{"compound": "Ge1 Sc4 Se3", "space_group": "Cmmm", "method": "r²SCAN", "calculated bandgap [eV]": 0.00}
{"compound": "Br3 Cs6 F1 H2", "space_group": "C2/m", "method": "HSE", "calculated bandgap [eV]": 4.24}